First-principles data

Within r²SCAN+SOC, neutral antisite Ti on the Ru sublattice (site 2 of 3) in tetragonal Ti3Ta2NbRu6 (space group No. 107) (supercell of 24 atoms) is found to have a density of states N(E) averaged over approximately E_F ± 0.4 eV of 0.623 states/eV per atom.

Within HSE12s, monoclinic TaNb4Fe (space group No. 12) is found to have a density of states N(E) averaged over approximately E_F ± 0.4 eV of 0.849 states/eV per atom, an electron spin polarization in an energy window around E_F of -1.73 % and a highest spin magnetic moment among all atomic sites of 3.433 Bohr magnetons.

tetragonal PtPd6Au (space group No. 123) was studied in HSE, where its density of states N(E) averaged over approximately E_F ± 0.4 eV equals 1.110 states/eV per atom.

tetragonal La4Ni3O8 (space group No. 139) was studied in r²SCAN, where its density of states N(E) averaged over approximately E_F ± 0.4 eV equals 0.230 states/eV per atom.

monoclinic RbMn3Cr2S8 (space group No. 12) was studied in GGA-PBEsol, where its density of states N(E) averaged over approximately E_F ± 0.4 eV equals 0.538 states/eV per atom, its electron spin polarization in an energy window around E_F equals -31.39 %, its highest spin magnetic moment among all atomic sites equals 2.731 Bohr magnetons and its ΔE_mix vs. C2/m RbCr5S8 and C2/m RbMn5S8 equals 8.533 meV/atom.

monoclinic Pt2Al3 (space group No. 12) was studied in HISS, where its density of states N(E) averaged over approximately E_F ± 0.4 eV equals 0.151 states/eV per atom.

Within AM05, In on the Ga site (site 2 of 2) in orthorhombic ordered Ga0.75Al0.25Sb (space group No. 23) (1-in-9 replacement) is found to have a density of states N(E) averaged over approximately E_F ± 0.4 eV of 0.386 states/eV per atom.

A neutral Al vacancy in GdAl2Si2 (space group P-3m1) (30-atom cell) was studied in GGA-PBEsol, where its density of states N(E) averaged over approximately E_F ± 0.4 eV equals 0.479 states/eV per atom, its electron spin polarization in an energy window around E_F equals -43.63 %, its cell spin magnetic moment equals 42.05 Bohr magnetons and its highest spin magnetic moment among all atomic sites equals 6.977 Bohr magnetons.

In on the Si site in hexagonal Co3Si (space group No. 194) (1-in-6 replacement) was studied in GAM, where its density of states N(E) averaged over approximately E_F ± 0.4 eV equals 1.281 states/eV per atom, its electron spin polarization in an energy window around E_F equals -69.01 %, its cell spin magnetic moment equals 25.42 Bohr magnetons and its highest spin magnetic moment among all atomic sites equals 1.494 Bohr magnetons.

rhombohedral Ti4W4C5 (space group No. 160) was studied in r²SCAN+D3(BJ), where its density of states N(E) averaged over approximately E_F ± 0.4 eV equals 0.436 states/eV per atom.

Within LDA, In on the Cd site in tetragonal CsRbCd2Sb2 (space group No. 99) (1-in-8 replacement) is found to have a density of states N(E) averaged over approximately E_F ± 0.4 eV of 0.116 states/eV per atom.

Within LDA, a neutral Ir-on-Cu antisite in Mg2IrCu3 (space group R-3m) (24-atom cell) is found to have a density of states N(E) averaged over approximately E_F ± 0.4 eV of 0.462 states/eV per atom.